Simulation summary

As measured, Na3Sb (P63/mmc) has a band gap of 1.1 eV (α). Within LDA, hexagonal Na3Sb in P63/mmc is found to have a calculated smallest direct gap of 0.513 eV. Within GGA-PBE, a sheet of TiSnSe4 (remark: doubtful) is found to have a density of states within about 0.2 eV of the Fermi level of 0.210 states/eV per atom.